{"compound": "Ca2Ni3O8", "space_group": "C2/m", "method": "r2SCAN+U", "Ni 3d PDOS per atom integrated over occupied states": 7.9, "band center ε_3d − E_VBM of occupied Ni states [eV]": -3.90, "O 2p PDOS per atom integrated over occupied states": 5.0, "band center ε_2p − E_VBM of occupied O states [eV]": -2.77}
{"compound": "NiGaSn", "space_group": "F-43m", "method": "DFT-r2SCAN", "N(EF) with SOC [per eV per atom]": 0.32}